According to r²SCAN, Se4SnZn2 (I-4) (under 1.5 GPa) has a static dielectric constant of 10.3.
At the PET-OMat-S (machine-learned potential) level, HfZrCoNi (Amm2) (+2% biaxial strain in the (001) plane) shows a volume of 16.4 Å³/atom.
At the r²SCAN level, C2Ti3 (R-3c) shows a density of 4.658 g/cm³, a mean distance to the nearest neighbour of 2.120 Å, a lattice constant a of 5.284 Å, a lattice constant c of 14.83 Å and a mean distance from the Ti site to its 4 nearest neighbours of 2.141 Å.
According to SCAN, Br4Cs2I2Te (C2/m) has a computed smallest direct gap of 2.136 eV.
According to PET-MAD-S 1.6 (machine-learned potential), ZnSiN2 (zinc silicon nitride) (R-3m) (remark: without LO-TO splitting) has a highest zone-center phonon frequency of 793 cm-1.
At the HSE06 level, La2IrAg (P21/m) shows a computed band gap of 0.00 eV.
At the HSE06 level, Al3As4In2P (I-4m2) (under 2 GPa) shows a computed smallest direct gap of 1.907 eV.
According to r²SCAN, In3Al2P4Sb (R3m) (+4.5% biaxial strain in the (0001) plane) has a volume of 26.9 Å³/atom.
According to PBEsol, AlNbRu3Ti (Amm2) (remark: without LO-TO splitting) has a highest zone-center phonon frequency of 329 cm-1.
At the LDA level, CaMo2O5 (P2_1/m) (+3% biaxial (100) strain at constant perpendicular cell length) shows a density of states within about 0.4 eV of the Fermi level of 0.452 states/eV per atom.
According to PET-OMat-S (machine-learned potential), Na2AuCl (Fm-3m) (remark: without LO-TO splitting) has a highest zone-center phonon frequency of 136 cm-1.
According to HSE06, HMgSbSr (P3m1) has a mean electron effective mass of 0.27 m_e.
At the WC level, PtRu (P4/nmm) shows a volume of 14.3 Å³/atom.
At the PET-OMAD-S (machine-learned potential) level, GeMg3Se4 (I-42m) shows a lowest optical phonon at the zone centre (negative if imaginary) of 40.91 cm⁻¹.
At the PET-OMAD-S (machine-learned potential) level, Be2Hg4Se5Te (P3m1) shows a shear modulus (Hill average) of 15.34 GPa, a Young's modulus (Hill average) of 41.85 GPa, an elastic constant C11 of 59.84 GPa, an elastic constant C12 of 39.77 GPa, an elastic constant C13 of 41.28 GPa and an elastic constant C33 of 117.1 GPa.
According to HSE06, Ag4GaInZn2 (Cmmm) has a volume of 17.4 Å³/atom.